Crystal & Space group & System & Theory & Remark & Zr 3d initial-state CLS (binding-energy scale, perfect-crystal reference) of one atom at a distance of 2.9 Å from the defect centre [eV] & Zr 3d initial-state CLS (binding-energy scale, perfect-crystal reference) of one atom at a distance of 3.3 Å from the defect centre [eV] & Zr 3d initial-state CLS (binding-energy scale, perfect-crystal reference) of one atom at a distance of 4.1 Å from the defect centre [eV] \\
\hline
ZrSiO4 & I41/amd & P on Si's site next to interstitial H, charge -2 & r²SCAN & such values missed their lab check, which had only other elements & -0.96 & -1.02 & -1.21 \\